| Formula | System | Theory | Center-to-ligand d_min(Co–C) [angstrom] | Largest Co–C separation between centre and ligand [angstrom] | C-Co-allyl angle [degrees] |
|---|---|---|---|---|---|
| gaseous Co(allyl)(CO)⁻ | doublet, anion of: (allyl)(carbonyl)cobalt | ωB97X-D3(BJ) | 1.704 | 2.164 | 166 |